A15 Nb₃Ir, hafnium dopant on an iridium site (Hf_Ir), on 1 of 8 sublattice sites
functional: r2SCAN meta-GGA
density of states within about 0.4 eV of the Fermi level: 0.729 states/eV per atom

ZrIrSn (space group P-62c)
functional: r2SCAN meta-GGA
density of states within about 0.4 eV of the Fermi level: 0.332 states/eV per atom

LaRh2P2 (space group Cmme), Y substituting for La, 1 in 6
functional: r2SCAN meta-GGA
density of states within about 0.4 eV of the Fermi level: 0.488 states/eV per atom

SrAgCuSi₂ (space group I4̄m2), zinc dopant on a silicon site (Zn_Si), on 1 of 10 sublattice sites
functional: r2SCAN meta-GGA
density of states within about 0.4 eV of the Fermi level: 0.333 states/eV per atom

Zr4Cr2Ti5Mn (space group Amm2)
functional: r2SCAN meta-GGA
density of states within about 0.4 eV of the Fermi level: 1.330 states/eV per atom

Y₃PtGa₃ (space group P1̄), neutral gallium vacancy (V_Ga) (next to 1 Ga and 1 Pt), periodic cell with 28 atoms
functional: r2SCAN meta-GGA
density of states within about 0.4 eV of the Fermi level: 0.641 states/eV per atom

LuCrO4 (space group I41/amd), neutral Lu vacancy, 36-atom cell
functional: OFR2
density of states within about 0.4 eV of the Fermi level: 0.353 states/eV per atom
spin polarisation near the Fermi level: 59.09 %
net spin moment of the cell: 2.994 μB
largest spin moment on one atom: 1.166 μB

Zr₂FeAl₃ (space group R3̄m)
functional: HSE06 hybrid DFT
density of states within about 0.4 eV of the Fermi level: 0.570 states/eV per atom
spin polarisation near the Fermi level: 8.62 %
largest spin moment on one atom: 3.073 μB

Ca₂Mg₃Ga (space group R3̄m), indium dopant on a gallium site (In_Ga), on 1 of 4 sublattice sites
functional: DFT (PBEsol)
density of states within about 0.4 eV of the Fermi level: 0.620 states/eV per atom

Sr₂CaInN (space group P4/mmm), lead dopant on a strontium site (Pb_Sr), on 1 of 16 sublattice sites
functional: r2SCAN meta-GGA
density of states within about 0.4 eV of the Fermi level: 0.738 states/eV per atom

Ti₃InS₆ (space group P3̄m1), oxygen dopant on a sulfur site (O_S) (site 1 of 3), on 1 of 24 sublattice sites
functional: rVV10
density of states within about 0.4 eV of the Fermi level: 0.429 states/eV per atom

U₂Ni₃Al (space group P6₃/mmc)
functional: HSE06 hybrid DFT
density of states within about 0.4 eV of the Fermi level: 0.602 states/eV per atom
spin polarisation near the Fermi level: 18.06 %
largest spin moment on one atom: 1.532 μB

ScZrCoSi2 (space group C2/m), neutral Zr vacancy, 30-atom cell
functional: optB88-vdW
density of states within about 0.4 eV of the Fermi level: 0.642 states/eV per atom

AlAgAu2Te4 (space group I-42m), neutral Au antisite on the Te site, supercell of 32 atoms
functional: r2SCAN meta-GGA
density of states within about 0.4 eV of the Fermi level: 0.509 states/eV per atom

MgScNi₄ (space group F4̄3m), neutral magnesium vacancy (V_Mg), periodic cell with 24 atoms
functional: r2SCAN meta-GGA
density of states within about 0.4 eV of the Fermi level: 0.820 states/eV per atom

Nb₃Au (space group Pm3̄n), bismuth dopant on a niobium site (Bi_Nb), on 1 of 24 sublattice sites
functional: GAM
density of states within about 0.4 eV of the Fermi level: 1.136 states/eV per atom

Ga₆Al₂N₇P (space group P3m1)
functional: DFT (PBEsol)
density of states within about 0.4 eV of the Fermi level: 0.055 states/eV per atom

ReNi₄ (space group I4/m)
functional: HSE06 hybrid DFT
density of states within about 0.4 eV of the Fermi level: 0.417 states/eV per atom

NiAs-type titanium monosulfide, tin dopant on a titanium site (Sn_Ti), on 1 of 18 sublattice sites
functional: optB88-vdW
density of states within about 0.4 eV of the Fermi level: 0.714 states/eV per atom

CaMg₅Cu₂ (space group Immm)
functional: r2SCAN meta-GGA
density of states within about 0.4 eV of the Fermi level: 0.448 states/eV per atom
shear modulus (Hill average): 20.49 GPa
Young's modulus (Hill average): 53.16 GPa
Poisson's ratio (Hill average): 0.297
longitudinal speed of sound in a polycrystal: 5.056 km/s
transverse speed of sound in a polycrystal: 2.715 km/s

Nb3Cr (space group Fm-3m), neutral Cr vacancy, 32-atom cell
functional: DFT (PBEsol)
density of states within about 0.4 eV of the Fermi level: 1.210 states/eV per atom

VReMoO₈ (space group P3m1)
functional: r2SCAN meta-GGA
density of states within about 0.4 eV of the Fermi level: 0.224 states/eV per atom
spin polarisation near the Fermi level: 98.32 %
largest spin moment on one atom: 1.608 μB

ordered Ba₂.₅Sr₁.₅CaZn (space group Imm2)
functional: r2SCAN+SOC
density of states within about 0.4 eV of the Fermi level: 1.193 states/eV per atom
energy of mixing from Ba4CaZn and Sr4CaZn in the P4/mmm structure: -2.029 meV/atom

Hf₃ScGe₄Sb₄ (space group I4mm)
functional: DFT (PBEsol)
remark: doubtful
density of states within about 0.4 eV of the Fermi level: 0.390 states/eV per atom